DFT results

With r2SCAN on r2SCAN+rVV10 geometries, we obtain for a surface Cu atom (bonded to 9 Cu, and to In of the adsorbate; level with the adsorbate-free surface's top heavy atom; one of 3 alike) beside the adsorbed product of the step InMe3 → InMe2* + Me* on bare Cu(111) slab (surface coverage 1.14 nm⁻²) (remark: the product may have lower forms) a ground-state Bader charge of Cu of -0.07 e, a QTAIM charge of Cu in the presence of the core hole, including the hole's charge of 0.43 e and an initial-state Cu 2p3/2 CLS range over like atoms (max − min) of 0.13 eV.